{"formula": "H-occupied O vacancy in amorphous Ga-Sn oxide with Ga:Sn = 1:1", "case": "Fermi level at the conduction-band minimum, relative to ½O2 and ½H2", "xc": "HSE06 (relaxed in HSE06)", "remark": "a learned potential made the glass; not checked against measurements", "site-to-site variation (standard deviation) of ΔHf for the defect with charge +1 [eV]": 0.34}
{"formula": "Ag substituting for Ni at the Σ3 (111)[1-10] symmetric tilt grain boundary in CsCl-type NiAl", "case": "1.76 solute atoms per nm²", "xc": "RPBE", "remark": "not checked against measurements", "segregation energy at the most favorable site relative to the corresponding bulk NiAl site, negative if segregating [eV]": -0.27}
{"formula": "NiSi", "sg": "Pnma", "case": "dissolved Sb, rich limits set by the pure elements or spontaneous vacancies, ignoring other compounds", "xc": "PBEsol on r²SCAN geometries", "remark": "the same calculation in r2SCAN missed its lab check; this route is in doubt", "Ni-rich equilibrium activation enthalpy of diffusion via V_Si, with its most stable site as the zero of energy [eV]": 2.00, "activation energy for Si-vacancy-mediated diffusion at equilibrium under Si-rich conditions, referenced to the most stable site [eV]": 3.18}
{"formula": "molybdenum phosphide (MoP)", "sg": "P-6m2, hexagonal", "case": "Ta dopant on a Mo site (Ta(Mo)), rich limits from the elemental reference phases or the onset of spontaneous vacancy formation, neglecting secondary compound phases", "xc": "PBEsol on r²SCAN geometries", "remark": "not checked against measurements", "dissolution energy of Ta from bulk Ta (Mo-rich) [eV]": -0.30, "dissolution energy of Ta from bulk Ta (P-rich) [eV]": -1.82}
{"formula": "clean (001)-oriented C54 TiSi2 surface", "case": "surface Ti atom (bonded to 8 Si, and to O of the adsorbate; 0.1 Å above the adsorbate-free surface's top heavy atom) beside reacted SiMe3(OMe) (split into C3H9Si (on Si and Ti) and CH3O (on Ti)), surface concentration Γ = 0.64 nm⁻²", "xc": "r²SCAN on r²SCAN+rVV10 geometries", "remark": "the thin slab distorts; the surface is metastable, as it has a lower form; other products may be lower", "Q_Bader of Ti (ground state) [e]": 1.48, "Q_Bader of Ti (final state, incl. core-hole charge) [e]": 1.07}
{"formula": "post-reaction complex of the gas-phase protolysis Rh(CH2CHCH2)(CO)2 + CH3SH → Rh(CH3S)(CO)2 + CH3CHCH2", "case": "singlet state", "xc": "ωB97X-D3(BJ)", "distance between the H and C atoms that become bonded in the reaction [Å]": 1.10, "Mayer bond index of the H-C bond that the reaction creates": 0.96}
{"formula": "EtSH adsorbed on AlN(10-10), with one F on each top Al and one H on each top N", "case": "1.08 intact molecules per nm²", "xc": "r²SCAN+rVV10", "d_min(H···S) for N-H···S hydrogen bonds donated by the surface [Å]": 2.59}
{"formula": "hydroxylated monoclinic ZrO2(-111) surface (4.5 bridging OH/nm²)", "case": "surface O atom (bonded to H and Zr, and to C of the adsorbate; 0.8 Å above the adsorbate-free surface's top heavy atom) beside intact adsorbed butanal, surface concentration Γ = 0.75 nm⁻²", "xc": "r²SCAN on r²SCAN+rVV10 geometries", "remark": "a bond of the surface opens", "Q_Bader of O (ground state) [e]": -1.23, "Q_Bader of O (final state, incl. core-hole charge) [e]": -0.95}
{"formula": "amorphous Al2O3 with fluorine, reconstructed", "case": "one impact of a neutral 25 eV H atom, normally incident, aimed 1.32 Å from F at height 0.7 Å and 1.45 Å from Al at depth 0.5 Å, substrate temperature 0 K, depths relative to the highest substrate atom, negative above it", "xc": "r²SCAN molecular dynamics", "remark": "one trajectory, not a mean; a learned potential made the glass", "rise in potential energy 61.4 fs into the simulation [eV]": 1.55}
{"formula": "gas-phase dissociative electron attachment e⁻ + MgCp2(NH3) → MgCp(NH3) + Cp⁻", "xc": "B2GP-PLYP-D3(BJ)//ωB97X-D3(BJ)", "remark": "not checked against measurements", "thermodynamic threshold (T = 0 K) [eV]": 1.60}
{"formula": "Sn6 cluster on freestanding monolayer MoS2 with one in 16 top S atoms missing", "case": "putative global minimum, unreacted with the surface", "xc": "rev-vdW-DF2", "remark": "the same calculation in r2SCAN+rVV10 missed its lab check; each separated part has a vacancy of its own", "binding energy per atom relative to isolated adatoms (positive = bound) [eV]": -0.36, "E_(N−1) + E1 − EN (adsorbed clusters and isolated adatom) [eV]": -0.68, "energy required to break up into separate 4- and 2-atom clusters on the surface [eV]": 0.07, "energy required to break up into separate 3- and 3-atom clusters on the surface [eV]": 0.50}
{"formula": "beta-silicon nitride", "sg": "P6_3/m, hexagonal", "case": "vanadium dopant on a Si site, charge 0, spin 1/2, about Cs symmetry, nucleus: Si with 4 N at 1.72 to 1.73 Å, 3.08 Å from the atom with the most spin", "xc": "r²SCAN on HSE06 geometries", "local spin population from Voronoi analysis [electrons]": 0.004}
{"formula": "ferroelectric orthorhombic hafnium dioxide", "case": "Zr–F complex (Zr(Hf)–F(O)), charge 0, spin 1/2, on the O site with 3 Hf at a mean 2.10 Å, about C1 symmetry, nucleus: O with 3 Hf at 2.13 to 2.18 Å and 1 Zr at 2.19 Å, 2.19 Å from the atom with the most spin", "xc": "HSE", "remark": "the electron may be partly the host's own", "¹⁷O isotropic hyperfine coupling constant [MHz]": -2.51, "anisotropic ¹⁷O hyperfine coupling constant b (A∥ = a + 2b) [MHz]": -6.53, "¹⁷O quadrupole coupling constant [MHz]": 0.77, "quadrupolar asymmetry parameter ηQ": 0.82, "local spin population from Voronoi analysis [electrons]": 0.078, "site-projected net spin of p character (PAW sphere) [electrons]": 0.019}
{"formula": "hexagonal lanthanum(III) oxide", "case": "Sb dopant on a La site (Sb(La)), spin magnetic moments of 1 and 0 μB in charge states -1 and -2, respectively, metastable in charge state -1", "xc": "DD-r²SCAN", "remark": "one charge is never the lowest (negative U); the host also self-traps holes; such values missed their lab check", "Eem^vert (h⁺ capture, initial q = -2) [eV]": 2.72, "vertical photoionization energy for hole emission from charge state -1 [eV]": 4.88}
{"formula": "cubic scandium(III) oxide", "case": "H–H complex (H(i)–H(i)), q = 0", "xc": "r²SCAN", "remark": "such values missed their lab check", "initial-state ΔEB(O 1s) w.r.t. perfect crystal (avg. of 2 atoms at r = 2.2 Å from defect center, lower-valued of 2 site types at this r) [eV]": -0.07, "O 1s BE shift vs. defect-free bulk in the initial-state approximation (single atom 2.2 Å from the defect centre, higher-valued of 2 environments at this distance) [eV]": -0.01, "initial-state O 1s core-level binding energy shift relative to the pristine crystal for an atom 2.3 Å from the defect center [eV]": -0.04, "O 1s binding energy shift from the defect-free crystal in the initial-state approximation, for one atom 2.4 Å from the defect centre (lower value of 2 site types at this distance) [eV]": -0.07, "O 1s BE shift vs. defect-free bulk in the initial-state approximation (single atom 2.4 Å from the defect centre, higher-valued of 2 environments at this distance) [eV]": 0.00, "initial-state O 1s BE shift vs. the perfect crystal (avg. of 2 atoms, 3.6 Å from defect center) [eV]": 0.02}
{"formula": "WF6 adsorbed on Si-terminated tetragonal WSi2(112) precovered with 4.8 CH3 per nm²", "case": "1.24 nm² cell", "xc": "RPBE//rev-vdW-DF2", "remark": "the same calculation in rev-vdW-DF2 missed its lab check on clean surfaces", "adsorption energy (negative values indicate binding) [eV]": -0.01}
{"formula": "NbBr5 on Si-terminated NbSi2(10-12) with 16.9 Nb atoms per nm² preadsorbed", "case": "supercell area of 1.53 nm²", "xc": "RPBE//rev-vdW-DF2", "remark": "the same calculation in rev-vdW-DF2 missed its lab check on clean surfaces; the surface itself rearranges; a bond is so stretched that an adsorbate may be little more than its pieces; the layer rearranges into a lower form than its reference; an adsorbed state may be short-lived; it may split as it lands; the layer is metastable", "adsorption energy (negative values indicate binding) [eV]": -5.12}
{"formula": "amorphous indium gallium zinc oxide with an atomic ratio of In:Ga:Zn = 3:1:2", "case": "Ga atom (neighbours O at 1.85, 1.87 and 1.89 Å; nearest metal Zn at 2.89 Å; 1.78 Å from the defect) with the most spin in its sphere at an O vacancy with one H 3.6 Å away (charge 0; as H on metal; the missing O was bonded to 3 In and 1 Ga; the metals nearest to the vacant site are Zn at 1.7 Å, Ga at 1.8 Å, In at 2.5 Å, Zn at 2.9 Å and Zn at 3.5 Å)", "xc": "HSE06 on r²SCAN geometries", "remark": "not checked against measurements; a learned potential made the glass; this method's Ga and In couplings were 30 to 70% too small in two measured radicals; the isotropic part lacks core polarization; this form is never the stable one in HSE06", "⁶⁹Ga Fermi-contact hyperfine constant [MHz]": 1611, "smallest-magnitude principal value of the ⁶⁹Ga hyperfine tensor [MHz]": 1545, "principal ⁶⁹Ga hyperfine coupling constant of intermediate magnitude [MHz]": 1546, "largest-magnitude principal value of the ⁶⁹Ga hyperfine tensor [MHz]": 1742}
{"formula": "gas-phase dissociative ionization e⁻ + SeCl(OtBu) → Se(OtBu)⁺ + Cl + 2 e⁻", "xc": "B2GP-PLYP-D3(BJ)//ωB97X-D3(BJ)", "remark": "not checked against measurements", "thermodynamic threshold (T = 0 K) [eV]": 10.67}
{"formula": "HZO (HfZrO4)", "sg": "Pc, monoclinic", "case": "La–La complex (La(Zr)–La(Zr)), polar orthorhombic phase, Hf and Zr in alternate (001) planes, charge -1, spin 1/2, about C1 symmetry, nucleus: La with 8 O at 2.30 to 2.85 Å, part of the defect, 2.3 Å from the atom with the most spin", "xc": "HSE", "remark": "this charge is never the stable one; the isotropic part lacks core polarization", "¹³⁹La isotropic hyperfine coupling constant [MHz]": 109, "anisotropic ¹³⁹La hyperfine coupling constant b (A∥ = a + 2b) [MHz]": 52.6}
{"formula": "transition state on the gas-phase abstraction pathway from CoH(PF3)4 + H to Co(PF3)4 + H2", "case": "on the doublet potential energy surface", "xc": "ωB97X-D3(BJ)", "r_Co–H (breaking bond) [Å]": 1.49, "Mayer bond order (MBO) of the Co–H bond being broken": 0.65, "d(H–H) of the forming bond [Å]": 1.45, "forming-bond H-H bond order (Mayer)": 0.19}
{"formula": "amorphous In-Ga-O with In:Ga = 2:1", "case": "Ga atom (neighbours O at 1.80, 1.84, 1.87 and 1.94 Å; nearest metal Ga at 2.80 Å; 3.7 Å from the defect) at interstitial H (charge +1; as a hydroxyl; nearest metals Ga at 2.5 Å, In at 2.7 Å, In at 2.8 Å, Ga at 3.1 Å and In at 3.1 Å)", "xc": "r²SCAN", "remark": "not checked against measurements; a learned potential made the glass; includes a lasting rearrangement of the glass; without the cell's charged background, about 0.2 eV higher per unit of positive charge; with the core hole its sign may differ", "Ga 1s BE shift (initial state only) vs. mean Ga BE of the defect-free film [eV]": 0.08, "defect-induced initial-state shift in the Ga 1s binding energy of the same atom [eV]": 0.19}
{"formula": "zinc-blende GaAs", "sg": "F-43m", "case": "interstitial N, charge -1, Cs symmetry, local vibrational mode: the 3rd highest of 3, mostly of atoms other than the defect's N", "xc": "HSE06 at r²SCAN's lattice", "remark": "may lie within the host's longitudinal optical band", "ω_harm (64-site cell, 1 k-point) [cm⁻¹]": 307}
{"formula": "gaseous Fe(O2CH)2", "case": "name: bis(formato)iron", "xc": "G0W0@ωB97X-D3(BJ)//ωB97X-D3(BJ)", "remark": "not checked against measurements", "BE of occupied level 13 (levels counted from the highest, degeneracies grouped) [eV]": 15.8, "BE of occupied level 14 (levels counted from the highest, degeneracies grouped) [eV]": 16.0, "BE of occupied level 15 (levels counted from the highest, degeneracies grouped) [eV]": 16.6, "BE of occupied level 16 (levels counted from the highest, degeneracies grouped) [eV]": 17.0, "BE of occupied level 17 (levels counted from the highest, degeneracies grouped) [eV]": 17.4, "BE of occupied level 18 (levels counted from the highest, degeneracies grouped) [eV]": 17.7}